{"formula": "cubic GaP", "case": "Li at the Ga position (Li_Ga), charge -1, spin 1/2, about C3v symmetry, nucleus: P with 4 Ga at 2.36 to 2.38 Å, 3.75 Å from the atom with the most spin, mean of 3 alike", "xc": "HSE06", "remark": "the isotropic part lacks core polarization", "smallest-magnitude principal value of the ³¹P hyperfine tensor [MHz]": 5.53, "intermediate-magnitude principal value of the ³¹P hyperfine tensor [MHz]": 6.16, "³¹P HFC A_zz (principal value of largest magnitude) [MHz]": 70.0}